First-principles data

Crystal & System & Method & Remark & Bader charge of N (ground state) [e] \\
\hline
bare Si(100), with buckled dimers (p(2×2)) & N atom (bonded to O and N, and to Si of the surface) of intact adsorbed N2O, coverage 0.85 per nm² & r²SCAN on r²SCAN+rVV10 geometries & at best metastable, as a reacted form is lower & -0.12 \\